DFT results

With HSE06 hybrid DFT, we obtain for AuBiO2 (space group P63/mmc) a strong optical absorption onset E_onset at 10 μm⁻¹ of 3.235 eV, a spectral reflectance at 589 nm of 17.48 %, a 589 nm refractive index of 2.437 and an optical extinction coefficient at a wavelength of 589 nm of 0.000.